Computed values

At the r²SCAN+rVV10 with HSE06 band edges level, a film of orthorhombic V₆Si₅(010) on hexagonal aluminum nitride (101̄0) (remark: this method failed a lab check: a barrier's change between two metals on one substrate) shows an electron barrier height of 2.52 eV and a hole barrier height of 3.12 eV.